Calculated properties

Zr4GaPbC2 (space group No. 187) | DFT-r2SCAN | enthalpy of formation: -0.82 eV/atom
Ba6Pt2Se (space group No. 12) | r2SCAN+rVV10 | enthalpy of formation: -0.92 eV/atom
Mg2MnFe2H10 (space group No. 1) | DFT-r2SCAN | maximum magnetic moment on an individual atom: 3.86 μB | magnetization: 0.00 T | energetic preference for ferromagnetism over the lowest-lying alternative ordering: -95 meV per magnetic atom
Na6Li6MgO7 (space group No. 148) | DFT-HSE06 | computed smallest direct gap: 4.05 eV